DFT results

- a free-standing (101) film of 6 cation layers cut from tetragonal (P42/nmc) HfO2, indexed on a 3.6 × 3.6 × 5.2 Å cell, 1×2 cell, bare, doped with 2 Y for Hf and 1 O vacancy per 89 Å² cell, dopants in the second cation layer: PBEsol on r2SCAN+rVV10 geometries (remark: the same calculation in r2SCAN+rVV10 missed its lab check; the doped film is only metastable; the doped film is only metastable with the dopants in the middle) segregation energy from the film's middle (negative if favorable) -0.530 eV per Y
- Si–Si bond cleavage by aqueous HF2⁻ at the (111)-like SiF-Si corner site of the H-terminated Si10 cage cluster, 3 further explicit waters, etchant at 1 mol/L, associative path: r2SCAN-D4/SMD//B3LYP-D4 (remark: this method missed its lab check) Gibbs energy of the reactant complex relative to the separated reactants (25 °C) 29.1 kJ/mol, Gibbs energy of the first transition state relative to the separated reactants (Si-F forms, 25 °C) 42.7 kJ/mol, Gibbs energy of the first intermediate relative to the separated reactants (adduct, 25 °C) 32.6 kJ/mol, Gibbs energy of the second intermediate relative to the separated reactants (with the bond broken and a new group on the center, 25 °C) 63.7 kJ/mol, Gibbs energy of the third transition state relative to the separated reactants (2 H transfers, 25 °C) 74.6 kJ/mol, Gibbs energy of the product complex relative to the separated reactants (25 °C) -73.0 kJ/mol
- the gas-phase ion-pair formation e⁻ + SnH2Br → SnH2⁺ (as loosely held pieces) + Br⁻ + e⁻: PBE0-D3(BJ)//ωB97X-D3(BJ) (remark: not checked against measurements) thermochemical threshold energy at 0 K 6.92 eV
- bond scission of adsorbed SiHF3 that gives SiHF2* and F* on iridium (211): r2SCAN+rVV10//rev-vdW-DF2 (remark: the same calculation in rev-vdW-DF2 missed its lab check; it probably has a faster way to split; DFT didn't follow the whole path) activation barrier from the adsorbed reactant 0.67 eV, energy of the transition state relative to the gas-phase reactant 0.27 eV
- low-density non-crystalline InGaZnO4 (mass density 5.24 g/cm³), In atom (neighbours O at 2.05, 2.08, 2.08 and 2.21 Å; nearest metal Ga at 3.08 Å; 2.44 Å from the defect) at an O vacancy (charge +1; the missing O was bonded to 2 In and 1 Ga; nearest metals Ga at 1.8 Å, In at 2.3 Å, In at 2.4 Å, Ga at 3.2 Å and In at 3.4 Å): r²SCAN (remark: not checked against measurements; a learned potential made the glass; this method's Ga and In couplings were 30 to 70% too small in two measured radicals; the isotropic part lacks core polarization; this form is never the stable one in HSE06) isotropic ¹¹⁵In hyperfine coupling 145 MHz, principal ¹¹⁵In hyperfine value (smallest in size) 139 MHz, principal ¹¹⁵In hyperfine value (middle in size) 139 MHz, principal ¹¹⁵In hyperfine value (largest in size) 156 MHz
- bare Rh(111), O atom (in CO; bonded to C; one of 2 alike) of reacted dicobalt hexacarbonyl tert-butylacetylene (split into C10H10Co2O4 (on Rh) and 2 × CO (on Rh)), coverage 1.01 per nm²: r2SCAN ΔSCF on r2SCAN+rVV10 geometries (remark: its lab check passed, but had no case like this; other products may be lower) core-level O 1s binding energy (from the Fermi level, calibrated to one measured line) 530.29 eV
- amorphous mixed oxide of indium, gallium and zinc in the atomic proportions 1:2:1, O atom (bonded to 1 In and 3 Zn; 2.46 Å from the defect) at an O vacancy holding two H (charge 0; as two H on metals; the missing O was bonded to 1 In, 2 Ga and 1 Zn; nearest metals Ga at 1.8 Å, Ga at 2.1 Å, In at 2.1 Å, Zn at 2.6 Å and Zn at 3.6 Å): r²SCAN (remark: not checked against measurements; a learned potential made the glass; with the core hole its sign may differ) initial-state O 1s binding-energy shift (relative to its element's mean in the defect-free film) -0.06 eV, initial-state O 1s binding-energy shift (relative to the same atom without the defect) 0.05 eV
- product complex for the gas-phase ligand-exchange reaction Sn(CH3)4 + AlH3 → SnH(CH3)3 + AlH2(CH3), singlet: ωB97X-D3(BJ) Al-C distance (bond that the reaction forms) 1.97 Å, Al-C Mayer bond order (bond that the reaction forms) 1.03